First-principles data

a (10-11)-oriented Mo6Cr7 surface (space group R-3m) (4.1-Å-thick slab) was studied in r²SCAN (remark: doubtful), where its density of states within about 0.2 eV of the Fermi level equals 1.064 states/eV per atom, its spin polarisation near the Fermi level equals 24.77 % and its largest spin moment on one atom equals 3.447 μB.
a (10-10)-oriented MnHfSb2 surface (space group P-3m1) (10.3-Å-thick slab) was studied in BLYP, where its density of states within about 0.2 eV of the Fermi level equals 0.651 states/eV per atom, its spin polarisation near the Fermi level equals 6.90 % and its largest spin moment on one atom equals 3.628 μB.
Within HSE, a (101)-oriented ScW surface (space group P4/nmm) (11.8-Å-thick slab) is found to have a density of states within about 0.2 eV of the Fermi level of 0.797 states/eV per atom.
Within MS-B86bl, a (100)-oriented Au3CuIn surface (space group Pmmn) (8.3-Å-thick slab) (remark: doubtful) is found to have a density of states within about 0.2 eV of the Fermi level of 0.365 states/eV per atom.